a stepped Ni(100) surface with a single Co adatom at a close-packed step was studied in RPBE, where its closest Ni contact distance at the base of the step equals 2.34 angstrom, its Bader partial charge at the base of the step equals 0.17 e and its unsigned Hirshfeld atomic spin moment at the foot of the step equals 2.10 μ_B.